Simulation summary

crystal, symmetry, theory, remark, B/G ratio, longitudinal speed of sound [km s⁻¹], speed of sound (transverse waves) [km s⁻¹], Debye sound velocity v_D [km s⁻¹], Debye temperature θ_D [K], minimum lattice thermal conductivity κ_min [W m⁻¹ K⁻¹]
Co6Sn5B2, "P-62m, no. 189", DFT (r2SCAN), "metallic, and in good metals electrons carry most of the heat", 1.76, 5.60, 3.18, 3.54, 439, 1.2